First-principles data

| Crystal | Symmetry | Case | Method | Remark | Result |
|---|---|---|---|---|---|
| hydroxylated bixbyite Y2O3(111), with 3.1 bridging OH per nm² | - | etch step *Y + *OH + HF(g) + NH3(g) → *Y-F + H2O(g) + NH3(g) (HF turning OH into H2O, with NH3 as the proton's relay), periodic surface cell, 1.94 nm² in area | rev-vdW-DF2//r²SCAN+rVV10 | not checked against measurements | energy change of reaction, separated reactants to products after desorption -0.60 eV |
| Al$_{2}$O$_{3}$ on (0001) Al$_{0.25}$Ga$_{0.75}$N | - | N atom (bonded to 1 H at 1.01 Å, 1 Al at 1.90 Å and 2 Ga at 1.97 Å; bonded to the added H; 6.4 Å into the Al0.25Ga0.75N from the interface at the N face (000-1) of Al0.25Ga0.75N) at interstitial H (charge +1; 5.4 Å into the Al0.25Ga0.75N from the interface at the N face (000-1) of Al0.25Ga0.75N) in a stack | HSE06 ΔSCF | atoms' shifts narrowly missed their lab check; one small model of the interface; the glass has partly ordered | N 1s CLS vs. the same atom with the defect absent 1.38 eV |
| HI adsorbed on Mo(110) precovered with 2.3 acac per nm² | - | 1.75 nm² cell, acac: acetylacetonate | RPBE//rev-vdW-DF2 | the same calculation in rev-vdW-DF2 missed its lab check on clean surfaces; the layer has a lower arrangement that the search missed | energy of adsorption (negative = exothermic) 0.35 eV |
| reaction AlH(CH3)2* → AlH(CH3)* + CH3* on Al-terminated γ-TiAl(110) precovered with 3.7 CH3CH(CH3)O per nm² | - | slab area 1.37 × 10⁻¹⁴ cm² per cell | harmonic transition-state theory on r²SCAN+rVV10//rev-vdW-DF2 | the same calculation in rev-vdW-DF2 missed its lab check on clean surfaces' barriers; the layer rearranges into a higher form than its reference, and a lower one may exist; the search may have missed a lower arrangement of the layer; the barrier may be far too high, as the top wasn't joined to the reactant; no saddle, as the path falls straight to the products; the slab's lower magnetic state isn't used; further bonds break past the saddle | common logarithm of the rate constant of the back reaction in s⁻¹ per site, at 300 °C and unit coverages -0.6 |
| indium zinc oxide (amorphous, 1 In per 2 Zn) | - | Zn atom (bonded to 4 O; 3.36 Å from the defect) at interstitial H (charge -1; as a hydroxyl; nearest metals Zn at 2.7 Å, In at 2.7 Å, Zn at 2.8 Å, Zn at 3.1 Å and Zn at 3.1 Å) | r²SCAN | such values missed their lab check; a learned potential made the glass; it may ionize in a larger cell; metals trap two of the electrons, and in HSE06 such forms are almost never as stable as charge +1; includes a lasting rearrangement of the glass | ⁶⁷Zn quadrupole coupling C_Q (eQV_zz/h) 17.2 MHz; EFG asymmetry parameter η 0.20 |
| reaction Ti(N(CH3)2)Cp(NH)* + H* → TiCp(NH)* + HN(CH3)2* on N/Ti-terminated TiN(100) | - | - | rev-vdW-DF2 | this method puts whole depositions too far uphill | energy change of the surface reaction, each species adsorbed on its own 0.66 eV |
| wurtzite GaN | P63mc | Fe on Ga's site next to Mg on Ga's site, charge -1, spin 5/2, about Cs symmetry, nucleus: N with 3 Ga at 1.94 Å and 1 Fe at 1.98 Å, 1.98 Å from the atom with the most spin, mean of 2 alike | DD-PBE0 on HSE06 geometries | - | isotropic hyperfine parameter A$_{iso}$ of ¹⁴N 4.79 MHz; dipolar hyperfine coupling T of ¹⁴N (A∥ = A$_{iso}$ + 2T) 1.02 MHz; ¹⁴N quadrupole coupling constant e²qQ/h -0.85 MHz; Voronoi spin population of the atom 0.164 electrons |
| inward diffusion of C at the Ti(0001) surface | - | 1.9 C atoms/nm², from its most stable site up to 2.15 Å deep to that 2.15 to 4.3 Å deep | rev-vdW-DF2 | this method missed its lab check; magnetic, but relaxed without spin; a whole plane shifted sideways, so it may depend on the slab's size | overall electronic energy barrier (w/o ZPVE) 1.20 eV; zero-point vibrational energy (ZPVE) correction to the barrier height -0.04 eV; preexponential factor A at 300 °C 9.4e+12 s⁻¹ |
| (2×1)-reconstructed Si(100) surface with each dimer atom capped by a single H | - | band of the Si-H stretch of SiH bonded to three Si (4 modes per cell) at the reacting site before the step Si-H* + Mo(NtBu)2(NMe2)2 → Si-Mo(NtBu)2(NMe2)* + HNMe2, computational cell 1.2 nm² in area | rev-vdW-DF2 | - | intensity-weighted average harmonic wavenumber 2082 cm⁻¹ |
| A-type La$_{2}$O$_{3}$ | - | Cr$_{\mathrm{La}}$, N↑ − N↓ equivalent to 3 μB at q = 0 and 4 μB at q = -1 | DD-r²SCAN | such values missed their lab check | relaxation energy in charge state 0, from the equilibrium geometry of charge state -1 1.83 eV; relaxation energy in charge state -1, from the equilibrium geometry of charge state 0 1.95 eV |
| glassy InGaZnO$_{4}$ | - | O atom (bonded to 2 In and 1 Zn; 2.79 Å from the defect) at an O vacancy holding one H (charge -1; as H on metal; the missing O was bonded to 3 In; nearest metals In at 1.7 Å, In at 1.8 Å, In at 2.2 Å, Zn at 3.1 Å and In at 3.2 Å) | r²SCAN | such values missed their lab check; a learned potential made the glass; it may ionize in a larger cell; metals trap two of the electrons, and in HSE06 such forms are almost never as stable as charge +1 | ¹⁷O quadrupole coupling constant (C_Q) 4.11 MHz; EFG asymmetry parameter η 0.78 |
| surface reaction Ru(acac)3(ads) → Ru(acac)2(ads) + acac(ads) on Ru(0001) at an initial O coverage of 5.0 nm⁻² | - | 1.59 nm² cell, acac: acetylacetonate | harmonic transition-state theory on optB88-vdW//rev-vdW-DF2 | the same calculation in rev-vdW-DF2 missed its lab check on clean surfaces' barriers; the barrier may be far too high, as the path may not begin at the reactant's lowest pose; any barrier to entering the layer is left out; DFT didn't follow the whole path; may be too fast, as any rise to the separated fragments isn't counted | log10 of the reactive sticking probability at 300 °C, assuming no blocking by the layer 0.0 |
| α-Al2O3 | R-3c | Mo on Al's site, charge 0, spin 3/2, about C3 symmetry, nucleus: Al with 6 O at 1.85 to 2.00 Å, 3.53 Å from the atom with the most spin, mean of 3 alike | DD-PBE0 on HSE06 geometries | the isotropic part lacks core polarization | ²⁷Al isotropic hyperfine coupling constant 5.00 MHz; ²⁷Al anisotropic hyperfine constant b (A∥ = a + 2b) 0.70 MHz |
| ordered Ga$_{0.875}$Al$_{0.125}$As | F-43m | Sb$_{\mathrm{Ga}}$, ordered compound, not a random alloy, Wyckoff site 4a, 4 × As at d$_{avg}$ = 2.46 Å | r²SCAN with HSE06 band edges | - | zero-phonon energy for electron capture at a centre of charge +2 0.77 eV; d$_{FC}$ (electron capture, initial charge state +2) 0.20 eV; mean phonon energy of the q → q − 1 electron-capture transition with q = +2 21 meV; Huang–Rhys factor S (lower bound, electron capture, q = +2) 9.3; classical barrier for nonradiative electron capture in the +2 charge state 0.42 eV; PL FWHM (300 K, electron capture, initial charge +2) 0.24 eV |
| monoclinic HfO$_{2}$ | P2$_{1}$/c | Mg$_{\mathrm{Hf}}$-W$_{\mathrm{Hf}}$, charge +1, spin 1/2, about C1 symmetry, nucleus: O with 3 Hf at 2.04 to 2.18 Å, 2.75 Å from the atom with the most spin | r²SCAN on HSE06 geometries | this charge is never the stable one; in a test radical the isotropic part was over 25% off the all-electron value | isotropic hyperfine interaction with the oxygen-17 nucleus -11.1 MHz; axial component of the ¹⁷O hyperfine tensor, (A∥ − A$_{iso}$)/2 -9.18 MHz |
| SiO$_{2}$/4H-SiC(1-100) | - | C atom (bonded to 4 Si at 1.87 to 1.89 Å; 3.2 Å from the defect's centre; 3.7 Å into the 4H-SiC from the interface) at a C vacancy (charge 0; 5.6 Å into the 4H-SiC from the interface) in a stack | HSE06 ΔSCF | atoms' shifts narrowly missed their lab check; one small model of the interface | C 1s CLS vs. the same atom with the defect absent -0.21 eV |